Task: estimate the HSE06+D3 result for Ag3CuTeS [P2_1/m, monoclinic].
Answer: volume 19 Å³/atom

Q: What does BEEF-vdW give for YNi2Au3 [C2221] (compare: mixture)?
A: The formation energy in BEEF-vdW is -0.462 eV per atom, the spread of the formation energy over BEEF-vdW's ensemble is 0.091 eV per atom, the spread of the energy above the mixture of its competing phases is 42 meV per atom and the share of the ensemble in which it lies below the mixture of its competing phases is 35 %.

Task: estimate the r²SCAN+U+rVV10 result for CuMoO4 [Pnma].
Answer: shear modulus 21 GPa and Young's modulus 56 GPa

Q: What does r²SCAN give for Ca3ScTiO6 [R-3c]?
A: The volume is 12 Å³/atom.

Task: estimate the derived from r²SCAN and from AFQMC on cohesion (with the RPA's size correction) result for B4C [Cm, monoclinic].
Answer: cohesive energy per volume by AFQMC 0.892 eV/Å³

Task: estimate the r²SCAN result for GeNb2O5 [P-1, triclinic].
Answer: calculated least direct gap 0.41 eV

Q: What does r²SCAN+rVV10 give for SbAsTe2Se [C2/m, monoclinic]?
A: The formation energy is -0.1 eV/atom.

Q: What does r²SCAN give for Pt2MnAl [I4/mmm, tetragonal]?
A: The density is 13.37 g/cm³, the energy above competing phases is 54 meV/atom, the cohesive energy is 5.43 eV/atom and the states at Fermi level is 0.26 per eV per atom.

Q: What does r²SCAN+rVV10 give for Ag2Be2SnS5 [Pna2_1, orthorhombic]?
A: The density is 4.40 g/cm³, the energy above competing phases is 71 meV/atom and the cohesive energy is 3.92 eV/atom.

Q: What does r²SCAN give for the (10-12) surface of Cd3CoCr8S16 [P63mc] (remark: may be polar)?
A: The surface energy is 0.9 J/m2.

Q: What does r²SCAN give for ZnSi2O5 [P2_1, monoclinic]?
A: The formation energy is -2.7 eV/atom.

Q: What does the RPA on formation and cohesion (on r²SCAN's orbitals) give for InTaF6 [R-3, rhombohedral]?
A: The cohesive energy by the RPA is 4.84 eV per atom.

Q: What does GGA-PBEsol give for the (1 1 2) facet of FeGe2 [I4/mcm, tetragonal]?
A: The surface energy is 1.4 J/m2.

Task: estimate the r²SCAN result for Ni2ZnGe [Fm-3m, cubic].
Answer: bulk modulus 177 GPa

Q: What does r²SCAN give for FeRhGe [P-62m]?
A: The largest atomic moment is 3.04 μB, the magnetisation is 0.83 T, the size of the spin polarisation at Fermi level is 62 % and the lead of parallel spins over the best other order is 51 meV per magnetic atom.

Q: What does r²SCAN+rVV10 give for ScC3Bi4 [R-3m, rhombohedral]?
A: The density is 8.45 g/cm³, the energy above competing phases is 162 meV/atom, the cohesive energy is 4.75 eV/atom and the states at Fermi level is 0.41 per eV per atom.